At the r2SCAN+rVV10 level, the etch step (*O)2SiF2 + H2O(g) → (*O)SiF2(OH) + *OH (H2O breaking the Si-O back bond; once the site has reacted with 1 HF) on α-cristobalite SiO2(101) at 4.9 NH2/nm² (1.63 nm² cell) (remark: this method missed its lab check on barriers; the surface is metastable, as it has a lower form) shows a reaction barrier measured from the adsorbed initial state of 1.29 eV, a TS energy relative to isolated reactants of 0.79 eV and a backward activation energy Ea,b of 0.77 eV. According to optB88-vdW//rev-vdW-DF2, the reaction Ni(CH2CHCH2)(Cp)* → Ni(cyclo[CCHCHCHCH])(CH2CHCH2)* + H* on Ni/Si-terminated NiSi(111) precovered with 2.6 Si per nm² (1.16 nm² cell) (remark: the same calculation in rev-vdW-DF2 missed its lab check on clean surfaces' barriers) has a transition-state energy relative to the adsorbed reactant of 1.47 eV and a transition-state energy relative to the gas-phase reactant of -0.50 eV. At the HSE06 level, a defect pair of Al incorporated on the Zn sublattice and an In monovacancy in InGaZnO4 [#10] (with its cations ordered, on the In site with 6 O neighbours at a mean 2.19 Å, net spin 2 μB at charge 0 and 1 μB at charge -1) (remark: one charge is never the lowest (negative U); the same atoms are lower as another defect; the spin is unsure) shows a mass-weighted displacement ΔQ between charge states 0 and -1 of 3.44 amu^½ Å and a largest single-atom relaxation between charge states 0 and -1 of 0.21 Å. At the HSE06 level, N on O's site next to interstitial Li in monoclinic HfO2 [P21/c] (charge -1, spin 1/2, on the O site with 4 Hf at a mean 2.20 Å, about C1 symmetry, nucleus: O with 4 Hf at 2.10 to 2.27 Å, 2.22 Å from the atom with the most spin) (remark: this charge is never the stable one; the sign means little, as η is near 1) shows a quadrupolar coupling constant χ of oxygen-17 of -0.41 MHz and a quadrupolar asymmetry parameter ηQ of 0.90. According to r2SCAN+rVV10, the band of the antisymmetric La-O stretch of O bonded to Hf and three La (one mode per cell) at the reacting site after the step O-HfCl3* + H2O → O-HfCl2(OH)* + HCl (earlier: HfCl4 binds at O-H and loses Cl as HCl) on La2O3(0001) (hexagonal, hydroxylated, 10.0 OH/nm²) (1.2 nm² cell) (remark: such values missed their lab check in r2SCAN+rVV10; one of several forms of this termination; the product may have lower forms; less sure, as it couples to atoms that were held) has a harm. freq. of 435 cm^-1 and an ω_harm (D in place of H) of 426 cm^-1. According to rev-vdW-DF2, Mo(CO)6 on an otherwise clean Ta(110) surface (coverage 0.81 per nm², intact) (remark: the same calculation in r2SCAN+rVV10 missed its lab check) has an adsorption energy E_ads (negative = exothermic) of -8.72 eV. At the r2SCAN ΔSCF on HSE06 geometries level, an O atom (bonded to 3 Zr at 1.94 to 2.27 Å; 2.5 Å from the defect's centre; 3.4 Å into the amorphous ZrO2 from the SiO2/ZrO2 interface nearest the channel's lower face) at interstitial O (charge -2; 3.2 Å into the amorphous ZrO2 from the SiO2/ZrO2 interface nearest the channel's lower face) in a stack of ZrO2/SiO2/Si(001) (remark: atoms' shifts narrowly missed their lab check; one small model of the interface; includes a wider rearrangement of the stack; without the defect, a final state kept from drawing electrons into an empty level) shows an O 1s core-level shift relative to the same atom in the defect-free structure of -0.55 eV. According to RPBE//rev-vdW-DF2, the surface reaction HCOOH_ads → COOH_ads + H_ads on Mo(110) with 3.6 × 10¹⁴ cm⁻² of preadsorbed PF3 (1.12 nm² cell) has a transition-state energy relative to the adsorbed reactant of 0.22 eV, an activation barrier for the back reaction starting from separately adsorbed products of 0.93 eV and a difference in gas-referenced transition-state energy between the covered and clean surfaces (covered − clean) of -0.06 eV. At the r2SCAN-D4//ωB97X-D3(BJ) level, the gas-phase abstraction SiH(N(CH3)2)3 + NH2 → Si(N(CH3)2)3 + NH3 shows a molar reaction enthalpy ΔrH at T = 298 K of -57.3 kJ/mol. At the r2SCAN level, a Ga dangling bond with three N back-bonds plus an added H atom near the interface between HfO2 and GaN(0001) (0.7 Å into the GaN from interface 1, the Ga face, (0001), of GaN against HfO2) (remark: one site in one model; a lower structure may be missing; a form with H as a separate proton is probably lower; not checked against measurements) shows a H binding energy (positive if bound) relative to interstitial H 5.1 Å into GaN, Fermi level at the GaN VBM of -1.65 eV. At the r2SCAN+rVV10//rev-vdW-DF2 level, MoO2I* dissociation to MoOI* and O* on Mo/Si-terminated t-MoSi2(110) (remark: the same calculation in rev-vdW-DF2 missed its lab check) shows a transition-state energy relative to the adsorbed reactant of 0.38 eV. At the r2SCAN + Landauer transport level, Ti at the Σ7 (321)[-111] symmetric tilt grain boundary in fcc Ir (substituting for Ir, 1.21 solute atoms per nm²) (remark: this method missed its lab check on pure metals' clean boundaries; the solute hardly binds there; the solute's site lies off the boundary plane; may not be converged) shows an added area-specific resistance vs. the undoped boundary of 0.037 fΩ m², a resistance-area product of 0.792 fΩ m², an average reflection probability R of 61.3 % and an area-normalized Landauer conductance of 0.7745 ×10¹⁵ S/m². At the r2SCAN + transition-state theory with a kT/h prefactor level, a regular Si-O bond near the interface of SiO2 on Si0.5Ge0.5(001) strained to Si (0.8 Å into the amorphous SiO2 from interface 1, total charge 0, reaction: Si-O + HF → Si-F + H-O) (remark: one path at one site in one model; an end point may not be fully relaxed; not checked against measurements) shows a log10 of the forward rate constant (s⁻¹) from the ZPE-corrected barrier at 125 °C of -7.8, a log10 of the forward rate constant (s⁻¹) from the ZPE-corrected barrier at 400 °C of 0.9, a zero-point-corrected log10 of the reverse reaction rate in s⁻¹ at 125 °C of 9.0 and a zero-point-corrected log10 of the reverse reaction rate in s⁻¹ at 400 °C of 10.8. According to TASK on r2SCAN+rVV10 geometries, the short-circuited TiN(111)/Pca2_1-Hf0.5Zr0.5O2(001)/TiN(111) heterostructure with each electrode terminated by its Ti plane (8 cation planes thick, ordered alloy, rock-salt TiN strained to fit the film, abrupt single-domain model, polarization counted from cubic fluorite, with 1/2 O removed for each outermost cation at its top interface, polarized toward the top interface) (remark: not checked against measurements; the film became distorted at an interface) has an out-of-plane electric field in the film (negative when opposite to the polarization) of -3.3 MV/cm. According to r2SCAN+rVV10, the reaction Hf* + 4 F* + HI(g) → Hf vacancy + HfF3I(g) + HF(g) at a top Hf atom (originally bonded to 6 F) on HfOF2 in the amorphous phase (1.39 nm² cell) (remark: this method missed its lab check on which materials etch; one site of one small amorphous model) has a total reaction energy per atom removed of 3.26 eV. At the r2SCAN level, interstitial S in TaSi2 [P6222] (another low site, S next to 4 Si and 3 Ta, host Si displaced off the lattice sites, 0.83 Å from the nearest ideal Si site) (remark: not checked against measurements) shows a site energy relative to the r2SCAN minimum, S surrounded by 3 Si and 4 Ta with displaced host Si, ZPE-uncorrected of 0.15 eV. At the B3LYP-D4/C-PCM with no outer waters level, [Ge(C6H5O7)]⁻ in aqueous solution (distorted trigonal pyramidal, singlet, ligand bound by 1 alcohol O and 2 carboxyl O, protonated at carboxyl O; ligand, in any protonation state: citrate) shows a largest harmonic wavenumber of 3156 cm^-1. According to r2SCAN-D4//ωB97X-D3(BJ), the pre-reaction complex of the gas-phase insertion SiCl(CH3)3 + GeH2 → CH3Si(CH3)2GeH2Cl (singlet) (remark: not checked against measurements) has a ΔH_298 with respect to the isolated reactants of -49.9 kJ/mol. According to r2SCAN, ZrO2 [P21/c] (baddeleyite structure, axes a < b < c, β = 99°, in tension along [100], other stresses relaxed) has a lateral strain normal to both the tensile axis and [010] at 11.2% elongation of -2.6 %, a lateral strain normal to both the tensile axis and [010] at 11.9% elongation of -2.8 % and a lateral strain normal to both the tensile axis and [010] at 12.2% elongation of -2.8 %. According to r2SCAN, an O atom (neighbours Ga at 1.90 Å (which has 4 O), In at 2.10 Å (5 O), In at 2.21 Å (5 O)) in amorphous In-Ga-O with In:Ga = 2:1 (defect-free, quenched sample 3) (remark: not checked against measurements; a learned potential made the glass) has an initial-state O 1s binding energy relative to the average for oxygen in the defect-free film of -0.20 eV. According to r2SCAN, As on In's site at the In core of the 30° Shockley partial in InP [#216] (Burgers vector 1/6⟨112⟩, line along ⟨110⟩, glide plane (111), core structure: glide set, with its core atoms paired along the line, one defect per 16.7 Å of line) (remark: not checked against measurements; includes the potential of a charged line, which depends on the cell) has a Fermi level above the bulk VBM at which the defect at the core changes between charge states +2 and +1 of 0.84 eV. At the r2SCAN with HSE06 band edges level, Nb incorporated on the Ga sublattice in ordered Ga0.125Al0.875N [#8] (an ordered alloy, in the growth that favours it most, with chemical potentials relative to the elements of -1.36 eV for Nb and -0.01 eV for Ga) (remark: not checked against measurements) shows a defect formation energy at the valence band maximum (q = +2) of -2.95 eV, a defect formation energy at the valence band maximum (q = +1) of -0.09 eV, a defect formation energy at the valence band maximum (q = 0) of 3.52 eV, a defect formation energy at the valence band maximum (q = -1) of 8.59 eV, a defect formation energy at the valence band maximum (q = -2) of 14.48 eV and a defect formation energy E^f for a mid-gap Fermi level of 2.28 eV. According to PBE0-D3(BJ)//ωB97X-D3(BJ), the protolytic cleavage of a ligand from TaI5 by CH3CH(CH3)OH yielding Ta(CH3CH(CH3)O)I4 and HI in the gas phase (remark: the same calculation in ωB97M-V missed its lab check on activation energies) has an activation enthalpy at 298 K relative to the separated reactants on the singlet surface of -14.6 kJ/mol. According to HSE06, N occupying the oxygen site in amorphous 3:1:1 In-Ga-Zn oxide (at an O site originally bonded to Zn at 1.92 Å, In at 2.06 Å, In at 2.08 Å) (remark: a learned potential made the glass; not checked against measurements, and a related check on crystals missed; the RPA puts such levels lower in energy; one site in one model; includes a lasting rearrangement of the glass) has a (+1/-1) charge transition level below the CBM of 0.45 eV. According to LAK ΔSCF on r2SCAN geometries, an O atom (neighbours Ga at 1.79 Å (which has 4 O), Ga at 1.84 Å (4 O), Zn at 2.00 Å (5 O); 3.18 Å from the defect) at an O vacancy holding one H (charge +1; as H on metal; the missing O was bonded to 2 Ga and 1 Zn; nearest metals Ga at 1.8 Å, Zn at 2.1 Å, Ga at 2.8 Å, Zn at 2.9 Å and Ga at 3.2 Å) in amorphous Ga-Zn-O with Ga:Zn = 1:1 (remark: not checked against measurements; a learned potential made the glass; without the cell's charged background, about 0.2 eV higher per unit of positive charge) has an O 1s core-level binding energy shift relative to the O average in the defect-free film of 0.56 eV. At the optB88-vdW//rev-vdW-DF2 level, SiH2Cl2 on Mo3Si(110) with Si termination and an I precoverage of 5.9 per nm² (1.35 nm² cell) (remark: the same calculation in rev-vdW-DF2 missed its lab check on clean surfaces; an adsorbed state may be short-lived) shows an E_ads (negative if bound) of -0.36 eV. At the RPBE level, Bi diffusion along the Rh(111)/Ti-terminated TiN(111) coincidence interface (matched at 16:13 surface cells, rotated by 13.9°, TiN strained by -0.4% and -0.4%) (remark: the same calculation in r2SCAN missed its lab check; an idealized interface) shows a ΔE for moving the solute from its most stable bulk Rh site to the segregation site (negative = downhill) of -0.45 eV. At the LAK on r2SCAN geometries level, an O atom (bonded to 3 Ga; 2.45 Å from the defect) at an O vacancy holding one H (charge +1; as H on metal; the missing O was bonded to 3 Ga; nearest metals Ga at 1.6 Å, Ga at 2.0 Å, Ga at 3.0 Å, Ga at 3.1 Å and Zn at 3.3 Å) in amorphous Ga-Zn-O with Ga:Zn = 5:1 (remark: such values missed their lab check; a learned potential made the glass; includes a lasting rearrangement of the glass) shows a ¹⁷O quadrupole coupling C_Q (eQV_zz/h) of 5.13 MHz. According to r2SCAN + T-matrix and Boltzmann transport, Ti at an interstitial site in w-AlN (charge +2, 2 unpaired electrons, no free-carrier scattering, 1e20 defects/cm³, averaged over directions) (remark: this method missed its lab check on dopants that give free carriers; the defect's scattering is probably a little low; leaves out scattering by the defect's spin or reorientation) has a lattice thermal conductivity (LTC) at T = 200 K of 231 W m⁻¹ K⁻¹, a lattice thermal conductivity (LTC) at T = 400 K of 116 W m⁻¹ K⁻¹ and a lattice thermal conductivity (LTC) at T = 600 K of 82.0 W m⁻¹ K⁻¹. According to DD-PBE0 on HSE06 geometries, a defect pair of F incorporated on the O sublattice and Mg incorporated on the Al sublattice in sapphire (Al2O3) (charge +1, spin 1/2, about C1 symmetry, nucleus: Al with 6 O at 1.83 to 1.98 Å, 1.88 Å from the atom with the most spin) (remark: HSE06, which gave the structure, may spread the hole too far; the isotropic part lacks core polarization) has an isotropic hyperfine parameter a for ²⁷Al of -22.7 MHz and a b(²⁷Al) = (A∥ − A_iso)/2 of 1.03 MHz. At the harmonic transition-state theory on r2SCAN+rVV10//rev-vdW-DF2 level, the reaction Ru(cymene)(chd)* → Ru(cyclo[CH2CHCHCHCHCH])(cymene)* + H* on Ru(10-15) precovered with 5.9 NH per nm² (1.69 nm² cell, chd: 1,3-cyclohexadiene, cymene: p-cymene) (remark: the same calculation in rev-vdW-DF2 missed its lab check on clean surfaces' barriers; the layer rearranges into a higher form than its reference, and a lower one may exist; the search may have missed a lower arrangement of the layer; may be too fast, as any rise to the separated fragments isn't counted) shows a log10 of the reactive sticking probability at 300 °C, assuming no blocking by the layer of 0.0. According to LAK on r2SCAN geometries, BP (F-43m) with Ge on 6.25% of the P sites (2.7×10²¹ cm⁻³) (periodic array of neutral dopants, at the undoped r2SCAN lattice, no spin-orbit coupling) (remark: not checked against measurements; the Fermi level is uncertain) has a VBM position above EF of 0.483 eV and a depth of the Fermi level below the CBM of 2.071 eV.